Simulation summary

all-amorphous Al₂O₃-on-InGaZn₄O₇ stack, O atom (bonded to 3 Al at 1.82 to 1.96 Å; 4.5 Å from the defect's centre; 5.3 Å into the amorphous Al2O3 from the interface) at an O vacancy (charge 0; 5.1 Å into the amorphous Al2O3 from the interface) in a stack | HSE06 ΔSCF (remark: atoms' shifts narrowly missed their lab check; one small model of the interface) | O 1s CLS vs. the same atom with the defect absent -0.04 eV
amorphous InGaZnO4, O atom (of a hydroxyl; neighbours Ga at 1.86 Å (which has 4 O), Ga at 1.91 Å (4 O); H at 1.046 Å; 1.05 Å from the defect) at an O vacancy holding two H (charge +2; as one H on metal and a hydroxyl; the missing O was bonded to 1 In, 1 Ga and 1 Zn; nearest metals Zn at 1.9 Å, Ga at 2.0 Å, In at 2.5 Å, Ga at 2.7 Å and Ga at 3.1 Å) | r2SCAN ΔSCF (remark: a learned potential made the glass; without the cell's charged background, about 0.2 eV higher per unit of positive charge) | O 1s chemical shift in binding energy, referenced to the average of all O sites in the defect-free film 1.89 eV
hydroxylated α-Al₂O₃ (0001) facet with bridge-bonded OH at a surface concentration of 15.3/nm², O atom (bonded to O of the surface; accepting 2 H bonds from O) of adsorbed atomic O, surface coverage 0.73 nm⁻² | HSE06 ΔSCF on r2SCAN+rVV10 geometries (remark: not checked against measurements; less sure, as electrons probably drifted into a level that the hole pulls down) | O 1s binding energy shift relative to O bonded to 2 H in gas-phase H₂O -4.61 eV
dried a-SiO₂ with strained, exposed Si atoms and 1.4 free OH groups per nm², O atom (bonded to Mo) of intact adsorbed MoOCl4, surface coverage 0.69 nm⁻² | HSE06 ΔSCF on r2SCAN+rVV10 geometries (remark: not checked against measurements; one small patch, and a learned potential made the glass; the surface is metastable, as it has a lower form; at best metastable, as a reacted form is lower; less sure, as electrons probably drifted into a level that the hole pulls down) | O 1s core-electron binding energy shift (ΔCEBE) relative to O bound to Mo in an isolated MoOCl₄ molecule -0.44 eV
Al₂O₃ on the As-terminated In₀.₅Ga₀.₅As(001) surface, added O atom (bonded to 1 H at 0.99 Å, 1 Ga at 1.95 Å and 1 In at 2.25 Å; 4.9 Å into the In0.5Ga0.5As from the interface) at O on As's site with added H (charge 0; 4.4 Å into the In0.5Ga0.5As from the interface) in a stack | r2SCAN ΔSCF on HSE06 geometries (remark: atoms' shifts narrowly missed their lab check; one small model of the interface; the alloy is an ordered stand-in; includes this model's interface dipole) | O 1s core-level shift with respect to the mean binding energy in the interior of a-Al₂O₃ without the defect -1.53 eV
monoclinic HfO2(010) between Mo(110) electrodes, O atom (bonded to 3 Hf at 2.06 to 2.10 Å; 3.5 Å into the monoclinic HfO2(010) from the electrode's outer plane) in a stack | PBEsol ΔSCF on r2SCAN geometries (remark: atoms' shifts narrowly missed their lab check; one small model of the interface; the shift's zero is unsure by a few tenths of an eV) | O 1s peak shift towards higher binding energy from the average position in monoclinic HfO₂(010) at 3 to 5.5 Å from the metal surface -0.14 eV | O 1s initial-state shift with respect to the average binding energy in monoclinic HfO₂(010) at 3–5.5 Å from the metal -0.01 eV | final-state component of ΔEB(O 1s) relative to the average over sites 3–5.5 Å from the metal in monoclinic HfO₂(010) -0.13 eV
clean NiAl(110) surface, O atom (bonded to C, and to Al of the surface) of intact adsorbed acetic acid, surface coverage 1.08 nm⁻² | RPBE ΔSCF on r2SCAN+rVV10 geometries (remark: not checked against measurements; at best metastable, as a reacted form is lower) | O 1s binding energy shift relative to O bonded to C in gas-phase AcOH (work function of the adsorbate-free surface added) -0.87 eV
amorphous 1:1:4 indium-gallium-zinc oxide, O atom (neighbours Zn at 1.97 Å (which has 3 O), Zn at 1.99 Å (4 O), In at 2.12 Å (6 O), Zn at 2.15 Å (4 O); H at 2.24 Å; 2.04 Å from the defect) at an O vacancy holding one H (charge -1; as H on metal; the missing O was bonded to 4 Zn; nearest metals Zn at 1.5 Å, Zn at 1.7 Å, In at 2.1 Å, Zn at 2.7 Å and Zn at 3.3 Å) | r2SCAN ΔSCF (remark: not checked against measurements; a learned potential made the glass; it may ionize in a larger cell; metals trap two of the electrons, and in HSE06 such forms are almost never as stable as charge +1; without the cell's charged background, about 0.2 eV higher per unit of positive charge) | O 1s chemical shift in binding energy, referenced to the average of all O sites in the defect-free film -0.83 eV
amorphous In-Ga-Zn oxide (In:Ga:Zn = 2:1:1), O atom (neighbours Ga at 1.85 Å (which has 4 O), In at 2.14 Å (5 O), In at 2.16 Å (4 O), In at 2.62 Å (6 O); 2.67 Å from the defect) at interstitial H (charge -1; as H on metal; nearest metals In at 1.9 Å, In at 1.9 Å, In at 2.9 Å, Zn at 3.3 Å and Ga at 3.4 Å) | r2SCAN ΔSCF (remark: not checked against measurements; a learned potential made the glass; usually not the lowest form at this charge; without the cell's charged background, about 0.2 eV higher per unit of positive charge) | O 1s chemical shift in binding energy, referenced to the average of all O sites in the defect-free film 0.07 eV
clean Al(111) surface, O atom (in Cl2MoO2; bonded to Mo, and to 3 Al of the surface; one of 2 alike) of reacted MoO2Cl2 (split into ClMo (on Al), 2 × O (on Al) and Cl (on Al)), surface coverage 0.91 nm⁻² | r2SCAN ΔSCF on r2SCAN+rVV10 geometries (remark: not checked against measurements; other products may be lower) | O 1s binding energy shift relative to O bonded to Mo in gas-phase MoO₂Cl₂ (work function of the adsorbate-free surface added) -3.15 eV | O 1s CLS in the initial-state approximation, relative to O bonded to Mo in gas-phase MoO₂Cl₂, after addition of the adsorbate-free slab's work function -1.02 eV | screening term in ΔEB(O 1s) relative to Mo-bound O in MoO₂Cl₂(g), with the adsorbate-free work function φ added to the Fermi-referenced EB -2.13 eV
bare cubic TaN(100), distorted, O atom (bonded to 2 H, and to Ta of the surface) of intact adsorbed H2O, coverage 0.65 per nm² | r2SCAN ΔSCF on r2SCAN+rVV10 geometries (remark: not checked against measurements; the thin slab distorts; the surface is metastable, as it has a lower form; the slab is probably too thin, so it may be 0.4 eV off; at best metastable, as a reacted form is lower) | O 1s BE shift from O with 2 bonded H neighbors in H₂O vapor (WF of the adsorbate-free surface added) -2.00 eV | initial-state contribution to ΔCEBE(O 1s) w.r.t. O bonded to 2 H in an isolated H₂O molecule, with the work function φ of the adsorbate-free slab added 1.93 eV | screening contribution to the O 1s binding energy shift with respect to O bound to 2 H in gaseous H₂O, with the work function of the adsorbate-free surface added -3.93 eV
(0001) Al₀.₂₅Ga₀.₇₅N capped with Al₂O₃, O atom (bonded to 3 Al at 1.75 to 1.83 Å; 2.4 Å from the defect's centre; 1.3 Å into the amorphous Al2O3 from the interface at the N face (000-1) of Al0.25Ga0.75N) at an O vacancy (charge 0; 2.9 Å into the amorphous Al2O3 from the interface at the N face (000-1) of Al0.25Ga0.75N) in a stack | r2SCAN ΔSCF on HSE06 geometries (remark: atoms' shifts narrowly missed their lab check; one small model of the interface; the glass has partly ordered) | O 1s CLS vs. the same atom with the defect absent -0.11 eV